Simulation summary

Crystal  Space group  System  Functional  Remark  Vertical luminescence energy for conduction-band electron capture, initial defect charge -1 [eV]
monoclinic HfO2  P21/c  (Al(Hf) + Al(Hf)) complex, net spin moment: 1 μB for charge -1, 0 μB for charge -2, metastable defect configuration for charge -1  DFT-r2SCAN  one charge is never the lowest (negative U); such energies were too low in their lab check  2.82